First-principles data

1. hexagonal AsNi2Sn (P-6m2, No. 187), element: Sn: PBEsol, harmonic softest optical mode frequency at q = 0 in GGA-PBEsol (negative if unstable) 148 cm-1, PBEsol wavenumber of the highest mode at q = 0 with no LO-TO correction 299 cm-1, minimum phonon wavenumber over wave vectors that double the unit cell (DFT-PBEsol, negative when imaginary) 59 cm-1, PBEsol minimum phonon frequency ω_min (negative if imaginary, otherwise set to 0) 0 cm-1, highest phonon frequency calculated with PBEsol 303 cm-1, average phonon wavenumber in GGA-PBEsol 164 cm-1
2. cubic BeRh (Pm-3m, No. 221): anisotropic Eliashberg theory in r2SCAN Tc within anisotropic Migdal-Eliashberg theory at the r2SCAN level 0.6 K
3. hexagonal GaInO3: a calculation of effective masses (r2SCAN on HSE06's structure, without spin-orbit coupling) mean hole effective mass mh* 2.64 m_0, conduction-band density of states effective mass 0.23 m_0, smallest principal value of the conduction-band effective mass tensor 0.22 m_0, electron effective mass in the heaviest direction 0.23 m_0, energy separation to the next conduction band at the CBM 2.34 eV, density of states effective mass of holes mdh 7.90 m_0
4. rhombohedral Al2CuHo (R-3m, No. 166): r2SCAN volume 18 Å³ per atom
5. trigonal INO6Zn (P3, No. 143): HSE06 theoretical minimum vertical gap between the valence and conduction bands 4.65 eV
6. hexagonal B4Ir3Sc (P6_3/m, No. 176): r2SCAN+rVV10 ΔHf -0.6 eV atom⁻¹
7. YbCd (Pm-3m): r2SCAN ρph(300 K) along the best-conducting direction (r2SCAN) 11.77 uOhm cm, ratio of the largest to the smallest principal resistivity calculated with r2SCAN 1, phonon contribution to the resistivity at 77 K (Ziman formula, r2SCAN meta-GGA) 2.58 uOhm cm, temperature coefficient of resistivity (TCR) due to electron-phonon scattering at 300 K, calculated with r2SCAN 0.341 % per K, electron transport lifetime τtr at 300 K (Drude model, r2SCAN) 19.5 fs, unscreened plasma frequency ωp from the r²SCAN functional 4.61 eV
8. hexagonal GaMg2N (P6_3/mmc, No. 194): r2SCAN+rVV10 net magnetization 0.0 μ_B/atom
9. CaAl2Si2 (P-3m1): phonons alone in PBEsol, at 300 K electron mean free path at 300 K 14.6 nm
10. monoclinic Li5P3Ti (C2/m, No. 12): r2SCAN+rVV10 with independent particles and HSE06's gap, where absorption reaches 1 per μm (remark: by direct transitions alone, 0.33 eV above the indirect gap) E(α = 1 μm⁻¹) 1.58 eV
11. γ-copper(I) iodide: the Wannier-Mott model (on r2SCAN's masses and permittivity) effective Bohr radius of the Mott-Wannier exciton 23.1 Å, exciton binding energy Eb (Wannier–Mott model) 0.054 eV
12. cubic Al16Ir7Mg6 (Fm-3m, No. 225): r2SCAN ΔHf -0.7 eV atom⁻¹
13. orthorhombic K2SeTe2Ti (Cmc2_1, No. 36): the learned potential PET-MAD, at its own relaxed structure and not DFT's volume V after geometry optimisation with a machine-learned force field 36.00 Å³ per atom, E_f (MLIP energies, MLIP-relaxed geometries) -1.224 eV atom⁻¹, ΔE_MLIP vs. competing phases (all phases MLIP-relaxed) 26 meV/atom
14. hexagonal Pt5Th3 (P-62m, No. 189): r2SCAN ΔHf -1.3 eV atom⁻¹
15. tetragonal Be2Pd2Y (I4/mmm, No. 139): r2SCAN electrical resistivity of a square nanowire 8 nm wide at 300 K (r2SCAN) 23.3 uOhm cm
16. NaCaSb (Pnma): r2SCAN+rVV10 ΔHf -1.0 eV atom⁻¹